Formula & Space group & Method & Result \\
\hline
tetragonal RuNi & #123 & revPBE & average DOS within approximately ±0.2 eV of the Fermi level 1.456 states/eV per atom; mean Fermi velocity ⟨vF⟩ 3.499 10⁵ m/s \\
monoclinic SiGe & #13 & PBE & average DOS within approximately ±0.2 eV of the Fermi level 0.383 states/eV per atom \\